Simulation summary

Calculations on ordered Ta$_{0.5}$Nb$_{0.5}$W$_2$ (space group P$\bar{1}$, No. 2) with HSE06 hybrid DFT yield a calculated E$_g$ of 0.0 eV. Calculations on an IrTaO$_4$(001) slab (space group C2/m, No. 12) (12.7 Å thick) with r2SCAN meta-GGA yield a calculated E$_g$ of 0.6 eV. With HSE06 hybrid DFT, we obtain for a CuPdHfSi$_2$(100) slab (space group I$\bar{4}$m2, No. 119) (3.8 Å thick) a calculated E$_g$ of 0.0 eV. Calculations on a sheet of TaMo4Se10 (space group P1) (1 layer) with HSE06+D3(BJ) yield a calculated E$_g$ of 0.0 eV. With HSE06@PBE, we obtain for ordered CdSe$_{0.5}$Te$_{0.5}$ (space group Pmn2$_1$, No. 31) a calculated E$_g$ of 1.1 eV. With HSE03, we obtain for LaCoSb2 (space group P4/nmm) a calculated E$_g$ of 0.0 eV. Calculations on Pt$_4$IrCo$_3$Si$_4$ (space group I$\bar{4}$2m, No. 121) with DFT (PBEsol) yield a calculated E$_g$ of 0.0 eV. Calculations on the (001) surface of Mn6Co5Ni (space group Immm) (18.0 Å film) with HISS yield a calculated E$_g$ of 0.0 eV.